{"formula": "hydroxylated monoclinic ZrO2(-111), with 4.5 bridging OH per nm²", "case": "tricarbonyl(trimethylenemethane)ruthenium adsorbed on a full inhibitor layer of acetic acid (bound by AcOH + OH* → C2H3O2* + H2O; 4.5 per nm²), 1.33 nm² cell, gas at 10 Pa", "xc": "transition-state theory on optB88-vdW//r2SCAN+rVV10", "remark": "not checked against measurements; with estimated vibrations", "log10 of the equilibrium fractional coverage by the intact molecule, ignoring reactions (250 °C)": -5.4}